Compound & Space group & Case & Method & Remark & ω_max(Γ) [1/cm] \\
\hline
orthorhombic ordered Rb0.5Li0.5Br & Immm & at 6 GPa & r2SCAN+D3(BJ)-ATM & without LO-TO splitting & 476 \\
hexagonal SrIr3Ga2 & P6/mmm & - & HSE06 hybrid DFT & without LO-TO splitting & 270 \\
SrCaS2 & R-3m & - & GGA-PBEsol & without LO-TO splitting & 254 \\
trigonal Al6PAs4Sb & P3m1 & - & r2SCAN meta-GGA & without LO-TO splitting & 436 \\